A Co substitutional on Pd in BaCa₃Pd (I4mm) (sublattice concentration 1/5) was studied in r2SCAN, where its substitution energy E_sub equals 2.66 eV. Within PBEsol, Ni₆Co₂CuIn₆ (R3̄) is found to have a V/N of 15.4 Å³/atom. A neutral Sr vacancy in SrCaPI (R3m) (28-atom cell) was studied in LDA, where its total spin magnetic moment of the cell equals 1.995 μ_B and its largest local magnetic moment (spin contribution) equals 0.167 μ_B. A Cd substitutional on Ag (site 1 of 3) in ordered BaAg₂Ga₁.₅Al₀.₅ (C222) (sublattice concentration 1/12) was studied in PBEsol, where its electronic density of states near the Fermi level (within about 0.4 eV) equals 0.579 states/eV per atom.